DFT results

Calculations on Ti2GeO6 [Ibam] with HSE06 hybrid DFT yield a net magnetic moment of 0.00 μB/atom.

Calculations on the (101) surface of ordered Ag<sub>2</sub>In<sub>0.125</sub>Ga<sub>0.875</sub>BSe<sub>4</sub> [I-4] with r2SCAN meta-GGA yield a surface energy of 0.28 J/m2.

With RPBE, we obtain for the (100) surface of ThCr2Si2-type Co<sub>2</sub>ScSi<sub>2</sub> an adsorption energy of CO by RPBE of -2.08 eV.

Calculations on the (112) surface of TiPt2Cu [I4/mmm] with the study of adsorption in HSE06+D4 (starting from r²SCAN's structures) yield an adsorption energy of H by HSE06+D4 of -0.62 eV, an adsorption energy of CO by HSE06+D4 of -1.55 eV and an adsorption energy of H less that of CO by HSE06+D4 of 0.94 eV.

With r²SCAN+rVV10, we obtain for the (121) surface of Ca2SiS4 [Pnma] an ionization energy of 5.58 eV.

Calculations on Ga<sub>2</sub>MgSiN<sub>4</sub> [Pmn2<sub>1</sub>] with HSE06 hybrid DFT yield a calculated least direct gap of 4.58 eV.

With DD-RSH-CAM with spin-orbit coupling, we obtain for perovskite HfCdO<sub>3</sub> a calculated band gap of 4.97 eV.

Calculations on Zn<sub>2</sub>PN<sub>3</sub> [Cmc2<sub>1</sub>] with r²SCAN+rVV10 yield a formation energy of -0.60 eV/atom.

With r²SCAN+rVV10, we obtain for the (110) surface of CsSH [P21/m] a surface energy of 0.16 J/m2.

With r2SCAN meta-GGA, we obtain for Mo<sub>4</sub>Ti [I4/m] (face: (3 1 2)) (remark: 60% if the elements aren't told apart) a share of the equilibrium shape on its main form of face of 39 %.

Calculations on the (101) surface of ordered Ga<sub>1.875</sub>Al<sub>0.125</sub>TeSe<sub>4</sub> [I-4] with r2SCAN meta-GGA yield a surface energy of 0.33 J/m2.

With G0W0 from r²SCAN (with r²SCAN's spin-orbit coupling added), we obtain for Ga<sub>4</sub>GeSb<sub>2</sub>Te [I-42m] a calculated least direct gap by G0W0 with spin-orbit coupling of 0.72 eV and a calculated excess of the least direct gap over the band gap by G0W0 with spin-orbit coupling of 0.00 eV.